Pd2SnTe3Se3 in Cm
functional: GGA-PBEsol
density of states within about 0.4 eV of the Fermi level: 0.469 states/eV per atom

Co6CuAg in Pmm2, No. 25
functional: HSE12
density of states within about 0.4 eV of the Fermi level: 0.265 states/eV per atom
spin polarisation near the Fermi level: -12.78 %
largest spin moment on one atom: 2.390 μB

CoGa5 in I4/mcm, No. 140, neutral B interstitial defect (B_i), 24-atom cell
functional: r²SCAN
density of states within about 0.4 eV of the Fermi level: 0.215 states/eV per atom

BaZrIr in P4/nmm, No. 129
functional: SOGGA
density of states within about 0.4 eV of the Fermi level: 0.948 states/eV per atom

Sc4Rh2CuZn in R-3m, No. 166
functional: BEEF-vdW
density of states within about 0.4 eV of the Fermi level: 0.675 states/eV per atom

TiAl3-type Pd3In
functional: BEEF-vdW
density of states within about 0.4 eV of the Fermi level: 0.513 states/eV per atom

MgYSn2 in I4/mmm, No. 139
functional: r²SCAN
density of states within about 0.4 eV of the Fermi level: 0.449 states/eV per atom

RhPt8 in I4/mmm, No. 139
functional: r2SCAN+SOC
density of states within about 0.4 eV of the Fermi level: 1.436 states/eV per atom

TaNi5 in Cmmm, No. 65, substitutional Ti on the Ta site (TiTa), 1 in 6
functional: HSE12
density of states within about 0.4 eV of the Fermi level: 0.383 states/eV per atom

W3Mo3Pt2 in P4mm, No. 99
functional: r²SCAN
density of states within about 0.4 eV of the Fermi level: 0.764 states/eV per atom

Ca2Au3Zn4Sn in P-4m2, No. 115
functional: BEEF-vdW
density of states within about 0.4 eV of the Fermi level: 0.406 states/eV per atom

Ta5Nb2C7 in R-3m, No. 166, substitutional Cl on the C site (ClC) (site 3 of 4), 4.76% Cl
functional: HSE
density of states within about 0.4 eV of the Fermi level: 0.263 states/eV per atom